| Formula | System | Functional | Remark | Adsorption energy before reaction (negative if bound) [eV] | Reaction energy (from the separated reactants to the separated products) [eV] | Reaction energy (from the separated reactants to the adsorbed products, before desorption) [eV] | Desorption energy of the gaseous product [eV] |
|---|---|---|---|---|---|---|---|
| hydroxylated α-cristobalite SiO2(101) (single silanols, 4.9 OH/nm²) | reaction O-SnMe3* + NH3 → O-SnMe2(NH2)* + CH4 (co-reactant's ligand exchange; following O-H* + SnMe4 → O-SnMe3* + CH4; the grafted Sn is bonded to one O of the surface), simulation cell of area 1.63 nm² | HSE06-D3(BJ)//r2SCAN+rVV10 with a CCSD(T) cluster correction | not checked against measurements | -0.60 | -0.51 | -0.65 | 0.13 |